crystal & space group & theory & remark & alloy formation enthalpy from the Pmmm parent compounds In$_9$GaSn$_2$ and In$_9$GaPb$_2$ [meV per atom] \\
\hline
In$_9$GaSnPb & Pmm2, #25 & mBEEF & doubtful: it includes the strain energy of another functional's geometry & 0.916 \\